Calculated properties

InI(010) (Cmcm) with an AlInP2(112) (P-4m2) [zincblende (110)] overlayer | r2SCAN+rVV10 | work of separation 0.50 J/m² | shortest distance across 2.64 Å | interface dipole 0.70 eV
GeSe(001) (Pnma) with a CuAlS2(110) (I-42d) overlayer | r2SCAN+rVV10 | work of separation 0.43 J/m² | shortest distance across 2.42 Å | interface dipole 0.91 eV